DFT results

r2SCAN+rVV10//rev-vdW-DF2 predicts that the reaction SiI* + H* → HI* + Si* on Mo/Si-terminated tetragonal MoSi2(110) (remark: the same calculation in rev-vdW-DF2 missed its lab check; no saddle was found on the path) has an activation energy along the proposed path, from separately adsorbed reactants of 1.62 eV. RPBE//rev-vdW-DF2 gives the reaction HfCpCl3* + Si* → HfCpCl2* + SiCl* on Si-terminated HfSi(210) (axes b < c < a) (remark: no saddle, and the path may rise further) an activation energy along the proposed path, from separately adsorbed reactants of 0.84 eV.